Formula	Space group	Case	Functional	Remark	Result
surface reaction Ru(CH2CHCHCH2)(CO)3_ads → Ru(CH2CHCHCH)(CO)3_ads + H_ads on Ru(0001) with 7.5 × 10¹⁴ cm⁻² of preadsorbed NH	-	simulation cell of 1.59 nm² in the surface plane	optB88-vdW//rev-vdW-DF2	the same calculation in rev-vdW-DF2 missed its lab check on clean surfaces' barriers; the layer has a lower arrangement that the search missed	energy of the transition state relative to the gas-phase reactant -2.09 eV
gas-phase dissociative ionization e⁻ + GeMe3(iPr) → GeMe3⁺ + iPr + 2 e⁻	-	-	CCSD(T)//ωB97X-D3(BJ)	not checked against measurements	thermochemical threshold energy at 0 K 9.58 eV
TS for gas-phase activation of NH3 by Ru(CH2CHCH2)2 via oxidative addition to form RuH(CH2CHCH2)2(NH2)	-	on the singlet potential energy surface	ωB97X-D3(BJ)	-	N-H distance (breaking bond) 1.52 Å; N-H Mayer bond order (breaking bond) 0.40; Ru-N distance (forming bond) 2.02 Å; Ru-N Mayer bond order (forming bond) 0.62; Ru-H distance (forming bond) 1.60 Å; Ru-H Mayer bond order (forming bond) 0.58
amorphous Ga-Zn oxide (Ga:Zn = 1:5)	-	O atom (bonded to 4 Zn at 1.91 to 2.05 Å) (the lower in coupling of 2 such), defect-free, quenched sample 6	HSE06 on r2SCAN geometries	such values missed their lab check; a learned potential made the glass	quadrupole coupling C_Q of ¹⁷O 1.73 MHz
surface step SiH3CH3* → CH3* + SiH3* on Si-terminated tetragonal WSi2(112) with a preadsorbed W coverage of 18.5 nm⁻²	-	simulation cell of 1.24 nm² in the surface plane	rev-vdW-DF2	not checked against measurements; an adsorbed state may be short-lived; it may split as it lands; the layer is metastable	reaction energy (each species adsorbed separately) -0.93 eV
bilayer of GaSe-type In2SSe (S-In-In-Se from the bottom) on InSe in AbbA BaaB stacking	-	bottom-up stacking notation, uppercase anions, strained into a commensurate 1×1 cell	rev-vdW-DF2	not checked against measurements	valence band maximum relative to the vacuum above -5.851 eV; conduction band minimum relative to the vacuum above -4.828 eV
amorphous InZnO_x (In/Zn = 1/1)	-	H atom (neighbours In at 1.82 Å (which has 5 O), In at 2.08 Å (5 O), In at 2.25 Å (5 O); nearest O at 2.29 and 2.46 Å) at an O vacancy with one H 3.4 Å away (charge -1; as H on metal; the missing O was bonded to 3 In and 1 Zn; the metals nearest to the vacant site are Zn at 1.6 Å, In at 1.9 Å, In at 1.9 Å, In at 2.8 Å and In at 3.4 Å)	HSE06 on r2SCAN geometries	such values missed their lab check, which had only other elements; a learned potential made the glass; it may ionize in a larger cell; metals trap two of the electrons, and in HSE06 such forms are almost never as stable as charge +1	quadrupole coupling C_Q of ²H 0.047 MHz; field-gradient asymmetry η 0.69
clean Cu2O(111)	-	Cl atom (in Cl4Si2; bonded to Si, and to Cu of the surface) of reacted Si2Cl6 (split into Cl4Si2 (on Cu and O) and 2 × Cl (on Cu)), coverage = 0.81/nm2	r2SCAN ΔSCF on r2SCAN+rVV10 geometries	its lab check passed, but had no case like this; another termination may be more stable; the surface is metastable, as it has a lower form; other products may be lower	core-level Cl 2p3/2 binding energy (from the vacuum level of the adsorbate-free surface, calibrated to one measured line) 205.10 eV
shorted capacitor of polar (Pca21) Hf0.5Zr0.5O2 (001) on Ti-ended TiN(111) and under Al(111)	-	8 cation planes thick, ordered alloy, rock-salt TiN and fcc Al strained to fit the film, abrupt single-domain model, polarization counted from cubic fluorite, at the top electrode	spin-polarized r2SCAN+rVV10 on geometries relaxed without spin	the same calculation in r2SCAN+rVV10 missed its lab check; the top electrode is strained by up to 6.9%; an electrode reconstructed; includes any change in the interface's bonding	change in the electron barrier on polarization switching (pointing away from the electrode minus toward it) -0.45 eV
clean GaN(10-10)	-	reaction SiH2Cl2(g) → SiH2Cl* + Cl* (dissociative adsorption; SiH2Cl goes to the Ga atom and Cl to the N atom) at two top atoms that face each other across a trough (bare Ga and bare N), 1.32 nm² cell	r2SCAN+rVV10	-	zero-point correction to the activation barrier (from the adsorbed state) -0.07 eV; zero-point correction to the transition-state energy (relative to the separated reactants) -0.05 eV; zero-point correction to the adsorption energy before reaction 0.02 eV; zero-point correction to the reaction energy (from the separated reactants to the product) -0.01 eV
monoclinic HfO2	P21/c	C on O's site next to Mg on Hf's site, charge +1, spin 1/2, on the O site with 3 Hf at a mean 2.08 Å, about C1 symmetry, nucleus: O with 3 Hf at 2.08 to 2.23 Å and 1 Mg at 2.10 Å, 3.12 Å from the atom with the most spin	HSE06	-	net p spin on the atom (in its PAW sphere) 0.015 electrons
4H-SiC	P63mc	Ga on Si's site next to Mg on Si's site, 4H polytype, charge 0, Cs symmetry, local vibrational mode: the 2nd highest of 3, mostly of atoms other than the defect's Mg, in a phonon gap	r2SCAN	its lab check passed, but had no case like this	isotope shift of the harmonic wavenumber (²⁶Mg in place of ²⁴Mg at the defect's Mg) -0.6 cm-1
alpha-quartz SiO2	P3221	C on Si's site next to interstitial F, net spin 0 μB at charge +1 and 1 μB at charge 0	r2SCAN	the same atoms are lower as another defect; it has rearranged away from the named sites; one vibration describes it poorly; from an extrapolated curve; such values missed their lab check	Huang Rhys factor (charge +1, from the geometry of charge 0) 82; Huang Rhys factor (charge 0, from the geometry of charge +1) 320
hydroxylated monoclinic ZrO2(-111), with 4.5 bridging OH per nm²	-	Zr atom (bonded to 4 N, and to 2 O of the surface) of intact adsorbed Zr(NMe2)4, coverage 0.75 per nm²	r2SCAN ΔSCF on r2SCAN+rVV10 geometries	its lab check passed, but had no case like this; its calibration, in a metal, may not carry over; a bond of the surface opens; less sure for a transition metal in a compound	core-level Zr 3d5/2 binding energy (from the vacuum level of the adsorbate-free surface, calibrated to one measured line) 185.57 eV
Si(111), with one H on each top Si atom	-	etch step (*Si)SiH2F + H(g) → *Si• + SiH3F(g) (H• breaking the last Si-Si back bond), 1.15 nm² cell	r2SCAN+rVV10	its k-points omit Γ, so the gap may be too wide	highest occupied level of the slab (before the step, relative to vacuum) -5.18 eV; lowest unoccupied level of the slab (before the step, relative to vacuum) -3.75 eV; highest occupied level of the slab (after the step, with any gaseous product gone, relative to vacuum) -5.06 eV; lowest unoccupied level of the slab (after the step, with any gaseous product gone, relative to vacuum) -3.96 eV
antimonselite (antimony(III) selenide)	-	nickel interstitial, atoms exchanged with reservoirs of the pure elements	HSE06	a lower state may be missing; a hybrid suits this metal reservoir poorly; not checked against measurements	formation energy with Fermi level in mid gap -0.04 eV; most stable charge with Fermi level in mid gap 1 e; formation energy with Fermi level at valence band top (charge +3) -0.96 eV; formation energy with Fermi level at valence band top (charge +1) -0.76 eV; formation energy with Fermi level at valence band top (charge 0) 0.50 eV
hydroxylated α-Al2O3(0001), with 15.3 bridging OH per nm²	-	reaction O-H* + (O)2Ta(NtBu)(NEt2)* → (O)3Ta(NtBu)* + HNEt2 (later ligand exchange; following O-H* + Ta(NtBu)(NEt2)3 → O-Ta(NtBu)(NEt2)2* + HNEt2 and then O-H* + O-Ta(NtBu)(NEt2)2* → (O)2Ta(NtBu)(NEt2)* + HNEt2; the grafted Ta is bonded to two O and one OH of the surface), periodic cell with a 1.37 nm² cross section	transition-state theory on r2SCAN+rVV10	this method missed its lab check on barriers; the products lie above the transition state	log10 of the rate constant of crossing the barrier in s⁻¹ (100 °C) 10.5; log10 of the rate constant of crossing the barrier in s⁻¹ (200 °C) 11.0; log10 of the rate constant of crossing the barrier in s⁻¹ (300 °C) 11.3; log10 of the rate constant of crossing the barrier in s⁻¹ (400 °C) 11.6
wet-chemical Si-Ge bond oxidation in SiGe (Si(GeH3)2(OH)-GeH3 cluster) by aqueous H2O2 containing HCl	-	1 mol dm⁻³ preassociated etchant, 3 further water molecules treated explicitly, oxidation in more than one elementary step	ωB97M-V/C-PCM//B3LYP-D4	this method missed its lab check; a structure keeps a stray imaginary mode	Gibbs energy of the second transition state relative to the separated reactants (Si-O forms, Ge-O forms, Si-Ge breaks and O-O breaks, 25 °C) 101.9 kJ/mol
gaseous ZrO	-	name: zirconium monoxide	B2GP-PLYP-D3(BJ)//ωB97X-D3(BJ)	this method's mean absolute error is over its lab check's limit; a ground state's spin is unsure	adiabatic electron affinity 1.08 eV
homogeneous gas-phase protolytic reaction between SiH2Cl2 and PH3 producing PH2SiHCl2 and H2	-	-	transition-state theory with Eckart tunneling on PBE0-D3(BJ)//ωB97X-D3(BJ)	the same calculation in ωB97M-V missed its lab check on rates	log10 of the rate constant in cm³ molecule⁻¹ s⁻¹ (100 °C, high-pressure limit) -40.7; log10 of the rate constant in cm³ molecule⁻¹ s⁻¹ (200 °C, high-pressure limit) -35.2; log10 of the rate constant in cm³ molecule⁻¹ s⁻¹ (300 °C, high-pressure limit) -31.4; log10 of the rate constant in cm³ molecule⁻¹ s⁻¹ (400 °C, high-pressure limit) -28.6
Os monomer on Pd(100)	-	-	transition-state theory on RPBE with PBEsol's prefactor	the same calculation in r2SCAN+rVV10 missed its lab check on barriers; the adatom is metastable, as it's lower once it enters or rearranges the surface; the program warned about an electronic state; the slab's magnetism may be an artefact; the prefactor is assumed, and may be tenfold off	rate per path of exchange with a surface atom (25 °C) 6.1e+08 s⁻¹; rate per path of exchange with a surface atom (100 °C) 3.3e+09 s⁻¹; rate per path of exchange with a surface atom (250 °C) 2.3e+10 s⁻¹; rate per path of exchange with a surface atom (400 °C) 6.7e+10 s⁻¹
lone Ni adatom on stepped Os(0001) at the B step (triangular microfacet)	-	-	PBEsol	the same calculation in r2SCAN+rVV10 missed its lab check on metal adatoms	adsorption energy at the step's foot, from the free atom (negative if bound) -5.525 eV
(2×1)-reconstructed Ge(100) surface with each dimer atom capped by a single H	-	etch step (*Ge)2Ge(OH)2 + H2O(g) + H2O(g) → (*Ge)Ge(OH)3 + *GeH + H2O(g) (H2O breaking the Ge-Ge back bond, with a second H2O as the proton's relay; once the site has reacted with 1 H2O), periodic slab with a lateral area of 1.28 nm²	r2SCAN+rVV10	-	length of the new Ge-O bond in the product 1.78 Å; length of the new Ge-H bond in the product 1.54 Å
O dangling bond (backed by one Ge) near the interface of GeO2 on Ge(110)	-	depth in a-GeO2 = 1.6 Å, relative to interface 1	HSE06	one site in one model; the defect moves or rebonds away from this site	net spin moment (charge state +1) 0.00 μB; length of the O atom's shortest bond, to Ge (charge state +1) 1.764 Å; intrinsic atomic orbital (IAO) charge of the O atom (charge state +1) -0.83 e